Simulation summary

[r2SCAN+rVV10] 4H-SiC(0001), with one H on each top Si atom, after adsorbing 12.2 H per nm², surface unit cell of 0.98 nm² (remark: a rebuilt layer, which a real surface needn't reach; on the hexagonally stacked one of this polytype's two terraces): mean net atomic charge (Bader) before modification, surface Si that gains 1 added H neighbors = 2.89 e, mean Bader charge of surface Si bonded to 1 added H, after modification = 2.88 e, initial mean bond distance to back-bonded C neighbors, intact bonds, for surface Si that takes up 1 added H = 1.885 Å, mean interatomic distance along intact Si–C back bonds in the modified surface, for surface Si binding 1 added H = 1.868 Å
[HSE06] oxygen vacancy in amorphous gallium–zinc oxide (Ga:Zn atomic ratio 1:2), site-averaged (7 sites), O site coordinated by 1 Ga + 2 Zn, EF = E_CBM, reference ½O₂ (remark: a learned potential made the glass; not checked against measurements): defect formation energy, q = 0 = 3.53 eV